Computed values

- monoclinic ScAs3S6 (P2_1/c): r²SCAN+rVV10 net magnetic moment 0.00 μB/atom
- orthorhombic Si3N4 (silicon nitride) (Imma): r²SCAN net magnetic moment 0.00 μB/atom
- K6OSe2 (Cmce): r²SCAN net magnetic moment 0.00 μB/atom
- Mn2AlO2F3 (P-1): r²SCAN+U net magnetic moment 0.00 μB/atom
- hexagonal CoGaAl2 intermetallic (P6_3/mmc): r²SCAN net magnetic moment 0.00 μB/atom
- triclinic Na3Ru3Mo5O24 (sodium ruthenium molybdenum oxide) (P1): r²SCAN+U net magnetic moment 0.00 μB/atom
- monoclinic CaY2Ag2O5 (calcium yttrium silver oxide) (P2_1/c): r²SCAN net magnetic moment 0.00 μB/atom
- In2Ge2S3 (Cm): r²SCAN+rVV10 net magnetic moment 0.00 μB/atom